First-principles data

Q: What does r2SCAN give for tin at the coincidence-lattice interface between Ru(0001) and the N-terminated (0001) face of WC-type TaN (interfacial solute density of one atom per 1.01 nm², 16:13 surface cells in coincidence at 13.9°, TaN side strained by 2.2% and 2.2%) (remark: not checked against measurements; an idealized interface, with no sites tried inside the TaN)?
A: The segregation energy at the most stable site, relative to a substitutional site in bulk Ru (negative = favorable segregation) is -0.42 eV.

Task: estimate the r2SCAN result for the F atom at the [1-100]-axis symmetric tilt grain boundary on the (11-24) plane of hcp Ru (solute on the Ru site 0.8 Å away from the interface plane, boundary area of 0.65 nm² per solute atom) (remark: this method missed its lab check).
Answer: solute segregation energy, referenced to a substitutional site in bulk Ru (negative values favour segregation) -1.88 eV